First-principles data

With LDA, we obtain for a two-dimensional (2D) nanosheet of VS2 (in-plane strain: +0.8%, biaxial) a WF of 5.67 eV.
With PBE, we obtain for a sheet of NbS2 (+3% uniaxial strain in its plane, at right angles to a shortest lattice vector) a WF of 6.10 eV.
Calculations on a sheet of Mo4STe7 with r²SCAN (remark: doubtful) yield a WF of 4.61 eV.
With LDA, we obtain for a two-dimensional (2D) nanosheet of TiWTe4 (remark: doubtful) a WF of 5.04 eV.
With revPBE, we obtain for a two-dimensional (2D) nanosheet of Mo2Nb2S5Se3 a WF of 5.66 eV.
With LDA, we obtain for a two-dimensional (2D) nanosheet of In2Te3 a WF of 5.47 eV.
With PBEsol, we obtain for a two-dimensional (2D) nanosheet of SnSiSSe3 (remark: doubtful) a WF of 5.50 eV.
Calculations on a two-dimensional (2D) nanosheet of ReWSSe3 with PBE (remark: doubtful) yield a WF of 3.95 eV.
Calculations on a two-dimensional (2D) nanosheet of SnHfS2Se2 with PBEsol yield a WF of 6.11 eV.
With r²SCAN, we obtain for a two-dimensional (2D) nanosheet of FeSe (-2% uniaxial strain along the shortest lattice vector) (remark: doubtful) a WF of 4.46 eV.
With r²SCAN, we obtain for a sheet of NiPd5Br2 (remark: doubtful) a WF of 5.25 eV.
Calculations on a two-dimensional (2D) nanosheet of PtHfS2Te2 (+3% in-plane uniaxial strain perpendicular to the shortest lattice vector) with PBEsol (remark: doubtful) yield a WF of 4.50 eV.
With PBEsol, we obtain for a two-dimensional (2D) nanosheet of NbCoS4 a WF of 5.20 eV.
Calculations on a two-dimensional (2D) nanosheet of SnZrSe2Te2 with PBE (remark: doubtful) yield a WF of 5.31 eV.
With vdW-DF-cx, we obtain for a two-dimensional (2D) nanosheet of MoTiPdSe6 (in-plane strain: -2.4%, biaxial) (remark: doubtful) a WF of 5.15 eV.
Calculations on a two-dimensional (2D) nanosheet of NbSSe with LDA (remark: doubtful) yield a WF of 5.87 eV.
Calculations on a sheet of SnSTe with revPBE+SOC (remark: doubtful) yield a WF of 5.40 eV.
With r²SCAN, we obtain for a two-dimensional (2D) nanosheet of V2Mo2Se3Te5 (remark: doubtful) a WF of 4.85 eV.
Calculations on a two-dimensional (2D) nanosheet of AlGaMnSe4 with PBE (remark: doubtful) yield a WF of 3.75 eV.
Calculations on a two-dimensional (2D) nanosheet of HfTe2 with LDA yield a WF of 4.96 eV.
With vdW-DF-C09, we obtain for a two-dimensional (2D) nanosheet of SnMo3Se8 (remark: doubtful) a WF of 5.33 eV.
With PBE+SOC, we obtain for a two-dimensional (2D) nanosheet of SnZrSe4 (in-plane strain: -1.6%, biaxial) a WF of 5.65 eV.
Calculations on a sheet of SnSSe (on the lattice of WSSe) with r²SCAN (remark: doubtful) yield a WF of 5.47 eV.
Calculations on a sheet of TaWSe4 with r²SCAN yield a WF of 5.60 eV.